Computed values

Within DFT (r2SCAN), a-SiO₁.₂₂N₀.₅₂/GaN (remark: a learned potential made the glass) is found to have a ρ (insulator) of 2.412 g/cm3 and an insulator's high-frequency relative permittivity ε∞ of 2.592.
Within DFT (r2SCAN), amorphous Ga0.8Nb0.2O1.7 on GaN (remark: a learned potential made the glass) is found to have a ρ (insulator) of 4.458 g/cm3 and an insulator's high-frequency relative permittivity ε∞ of 3.368.
Within DFT (r2SCAN), amorphous SnO2 on monolayer MoS2 (remark: a learned potential made the glass; this method failed its lab check) is found to have a ρ (insulator) of 6.070 g/cm3 and an insulator's high-frequency relative permittivity ε∞ of 4.115.
amorphous Ga0.9Sn0.1O1.55 on 4H-SiC was studied in DFT (r2SCAN) (remark: a learned potential made the glass), where its ρ (insulator) equals 5.217 g/cm3 and its insulator's high-frequency relative permittivity ε∞ equals 3.542.
a-MgSrO₂/1L WSe₂ was studied in DFT (r2SCAN) (remark: a learned potential made the glass; this method failed its lab check), where its ρ (insulator) equals 3.736 g/cm3 and its insulator's high-frequency relative permittivity ε∞ equals 3.114.
Within DFT (r2SCAN), amorphous Ti0.6Si0.4O2 on monolayer MoSe2 (remark: a learned potential made the glass; this method failed its lab check) is found to have a ρ (insulator) of 2.701 g/cm3 and an insulator's high-frequency relative permittivity ε∞ of 3.243.
a-Nd₀.₈B₀.₂O₁.₂₉N₀.₁₄/Ge was studied in DFT (r2SCAN) (remark: a learned potential made the glass; this method failed its lab check), where its ρ (insulator) equals 6.182 g/cm3 and its insulator's high-frequency relative permittivity ε∞ equals 4.101.
Within DFT (r2SCAN), a-Si₀.₉Al₀.₁O₁.₉₅/InAlAs₂ (remark: a learned potential made the glass; this method failed its lab check) is found to have a ρ (insulator) of 2.259 g/cm3 and an insulator's high-frequency relative permittivity ε∞ of 2.162.